Computed values

We ran DFT-r2SCAN on Ti6PdGe (Pm-3) and found that its calculated bandgap energy is 0.0 eV.

When a (10-11)-oriented surface of Ti4GaN2 (P63/mmc) is calculated with DFT-r2SCAN, the work function is 3.8 eV.

We ran DFT-r2SCAN on a (100)-oriented surface of Ca2Ga3 (Fdd2) and found that its work function is 3.3 eV.

When a neutral O vacancy in RuNbO4 (I41md) is calculated with r2SCAN+rVV10 with the RPA's correction, the oxygen vacancy energy E_vac with the random-phase approximation (RPA) correction is 4.32 eV.

When a (001)-oriented surface of Mg16ZrTi7O32 (C2) is calculated with DFT-r2SCAN (remark: may be polar), the surface energy per unit area is 2.0 J/m^2.

We ran RPBE on the (110) surface of CuBe (Pm-3m) and found that its ΔE_O (RPBE) is -1.035 eV.

We ran DFT-r2SCAN on a B interstitial defect in monoclinic Pt3Si and found that its binding energy of a single interstitial B atom is -0.83 eV, its relaxation volume of one B interstitial is 13.1 Å^3 and its change in total cell magnetisation on addition of one boron atom is 0.00 Bohr magnetons.

When double perovskite strontium nickel molybdate (I4/m) is calculated with r2SCAN+U+rVV10, the modulus of rigidity is 64 GPa and the tensile modulus is 169 GPa.